MS1 run on D03 GaFe3 finished: density of states within about 0.4 eV of the Fermi level = 0.864 states/eV per atom, spin polarisation near the Fermi level = -53.88 %, largest spin moment on one atom = 2.517 μB; vs lab value: ordered moment = 1.5 μB (for Fe, 298 K, site A)
r²SCAN run on Hg5SSeTe3 [Cm], bismuth dopant on a tellurium site (site 3 of 3), 1 out of 9 (remark: doubtful: it includes the strain energy of another functional's geometry) finished: substitution energy = 1.26 eV
AM05 run on A15 niobium-germanium [Pm-3n], magnesium dopant on a niobium site, x_Mg = 16.7% finished: density of states within about 0.4 eV of the Fermi level = 0.703 states/eV per atom
r²SCAN+SOC run on SnNbS2Se2 [P-3m1], antimony dopant on a tin site, 1 out of 4 finished: density of states within about 0.4 eV of the Fermi level = 0.371 states/eV per atom
HISS run on ScHfCo2 [P4/mmm], (110) surface, 8.8 Å film finished: density of states within about 0.2 eV of the Fermi level = 0.340 states/eV per atom, spin polarisation near the Fermi level = 34.31 %, largest spin moment on one atom = 1.689 μB
PBEsol run on Pt2NiZn [I4/mmm], (100) surface, 5.8 Å film finished: surface energy = 2.12 J/m2
PBEsol run on Co2PtPdGe2 [P4mm], aluminum dopant on a germanium site (next to 4 Co, 1 Pd and 4 Pt), 1 out of 8 finished: density of states within about 0.4 eV of the Fermi level = 0.969 states/eV per atom, spin polarisation near the Fermi level = -43.03 %, net spin moment of the cell = 4.597 μB, largest spin moment on one atom = 0.778 μB
r²SCAN-L run on Sr3NbAl2O9 [P-3m1], neutral Nb-on-Al antisite, 45-atom cell finished: density of states within about 0.4 eV of the Fermi level = 0.249 states/eV per atom